| Formula | Space group | System | Functional | Remark | E_f [eV] |
|---|---|---|---|---|---|
| Nb4B2SnS | P-6m2, No. 187 | point defect B_S (q = 0), 32-atom cell, chemical potentials of the pure elements | PBEsol | - | 2.3 |
| RuRhPt6 | P4/mmm | neutral C interstitial, 32-atom cell, from the pure elements | r2SCAN+SOC | doubtful: it includes the strain energy of another functional's geometry | 1.7 |
| WV2IrO8 | Imm2 | neutral V vacancy (site 1 of 2), 36-atom cell, from the pure elements | PBEsol | doubtful | 4.9 |
| Ba8Sb5Te | I-4 | neutral Te-on-Sb antisite (site 1 of 2), 28-atom cell, from the pure elements | PET-OMAD-S (machine-learned potential) | - | -1.9 |
| Sr2Pt4NiSi3 | P-4m2, No. 115 | point defect V_Si (q = 0) (4-fold site), 30-atom cell, chemical potentials of the pure elements | PET-OMat-S (machine-learned potential) | - | 1.5 |
| Sr2AuIn7 | P4mm, No. 99 | point defect In_Sr (q = 0) (next to 4 Au and 12 In), 30-atom cell, chemical potentials of the pure elements | r2SCAN | - | 2.5 |
| TiMo | Pmmn | neutral Ti-on-Mo antisite (8-fold site), 32-atom cell, Ti-rich | mBEEF | doubtful: it includes the strain energy of another functional's geometry | 0.3 |
| LaNbO4 | P21, No. 4 | point defect V_O (q = 0) (site 1 of 4), 24-atom cell, chemical potentials of the pure elements | LDA | doubtful: it includes the strain energy of another functional's geometry | 6.1 |
| La2MnRh3Sb4 | P-4m2 | neutral Sb-on-Rh antisite (4-fold site), 30-atom cell, from the pure elements | rev-vdW-DF2 | doubtful: it includes the strain energy of another functional's geometry | 2.4 |
| ordered Sn0.0625Ge0.0625Si0.875 | R3m, No. 160 | point defect V_Si (q = 0) (site 9 of 14), 48-atom cell, chemical potentials of the pure elements | PET-OMat-S (machine-learned potential) | - | 3.6 |
| Ba2Rh | P-3m1, No. 164 | point defect Rh_i (q = 0), 36-atom host supercell, Rh-rich regime | HSE06 | doubtful: it includes the strain energy of another functional's geometry | 0.4 |
| Hf5IrGa2 | Fmmm, No. 69 | point defect V_Hf (q = 0) (4-fold site), 32-atom cell, chemical potentials of the pure elements | SOGGA | doubtful: it includes the strain energy of another functional's geometry | 2.5 |
| Sr4ZnIn | P4/mmm | neutral Sr vacancy (13-fold site), 24-atom cell, from the pure elements | HSE06 | doubtful: it includes the strain energy of another functional's geometry | 1.5 |
| Cs2Pt2NiSe4 | Fmmm | neutral Cs vacancy, 36-atom cell, from the pure elements | PET-OMat-S (machine-learned potential) | - | 2.1 |
| GaBNP | - | neutral N vacancy in a sheet, 32-atom cell, from the pure elements | PBEsol+D3 | doubtful: it includes the strain energy of another functional's geometry | 3.7 |
| CaMg5Sc4 | P4/mmm, No. 123 | point defect V_Mg (q = 0) (site 2 of 3), 40-atom cell, chemical potentials of the pure elements | r2SCAN+D3(BJ)-ATM | - | 1.6 |
| TaW2MoS8 | Cm, No. 8 | point defect Mo_W (q = 0) (site 2 of 2), 24-atom cell, chemical potentials of the pure elements | HSE06+D3(BJ) | doubtful: it includes the strain energy of another functional's geometry | -0.1 |
| AgCd3PS6 | Cc | neutral Li interstitial, 44-atom cell, from the pure elements | r2SCAN | - | -0.5 |
| Na2CS3 | C2/c | neutral Li interstitial, 36-atom cell, from the pure elements | r2SCAN+D4 | - | -0.7 |
| Cd3Zn4Te7 | P1, No. 1 | point defect V_Cd (q = 0) (site 3 of 3), 42-atom cell, chemical potentials of the pure elements | r2SCAN | - | 2.8 |
| Ba5Pt2In | Fmmm | neutral Ba vacancy (14-fold site), 32-atom cell, from the pure elements | PET-MAD-S 1.6 (machine-learned potential) | - | 1.0 |
| Sc4Sb3Se | Cmmm, No. 65 | point defect H_i (q = 0), 32-atom cell, chemical potentials of the pure elements | r2SCAN+SOC | doubtful: it includes the strain energy of another functional's geometry | 0.6 |
| Ta4AuSiC2 | P-6m2 | neutral Au vacancy, 32-atom cell, from the pure elements | SCAN | doubtful: it includes the strain energy of another functional's geometry | 2.5 |
| Ti5MoZn4 | P4/mmm | neutral Ti vacancy (site 3 of 3), 40-atom cell, from the pure elements | PET-OMat-S (machine-learned potential) | - | 3.1 |
| K8Na3Tl13 | R-3m, No. 166 | point defect V_K (q = 0) (16-fold site), 24-atom cell, chemical potentials of the pure elements | r2SCAN+SOC | doubtful: it includes the strain energy of another functional's geometry | 1.0 |
| LiCa2AgCl6 | R3, No. 146 | point defect Ag_i (q = 0), 30-atom cell, chemical potentials of the pure elements | LDA | doubtful: it includes the strain energy of another functional's geometry | 2.5 |
| ZnAl2Se4 | P-42m | neutral Al interstitial, 56-atom cell, from the pure elements | r2SCAN | doubtful | 3.5 |
| Ti3CrN4 | R-3m | neutral Ti-on-Cr antisite, 32-atom cell, from the pure elements | mBEEF | doubtful: it includes the strain energy of another functional's geometry | -1.9 |
| Nb3Mo2 | I4/mmm, No. 139 | point defect V_Nb (q = 0) (14-fold site), 25-atom host supercell, Mo-rich regime | HSE06 | doubtful: it includes the strain energy of another functional's geometry | 4.3 |
| B2 ScIr | - | point defect Sc_Ir (q = 0), 32-atom host supercell, Ir-rich regime | vdW-DF-cx | doubtful: it includes the strain energy of another functional's geometry | 4.4 |
| La4SbAs2Te | P2/m, No. 10 | point defect V_Sb (q = 0), 32-atom cell, chemical potentials of the pure elements | r2SCAN+D3(BJ) | - | 3.8 |
| SnSi4Ge5 | R3m | neutral Ge vacancy (site 2 of 5), 30-atom cell, from the pure elements | SevenNet-l3i5 (machine-learned potential) | - | 1.9 |